Simulation summary

| Formula | Space group | Functional | Calculated band gap [eV] |
|---|---|---|---|
| GaInN₆Sc₄ | P3m1 | DD-r2SCANH | 1.5 |
| ordered TiS₀.₅SeTe₀.₅ | P3m1 | HSE06+D3(BJ) | 0.0 |
| GeHInSr | P3m1 | GW (G0W0 from HSE06) | 1.1 |
| ordered PtIn₀.₅Ga₀.₅ | P4/mmm | r2SCAN meta-GGA | 0.0 |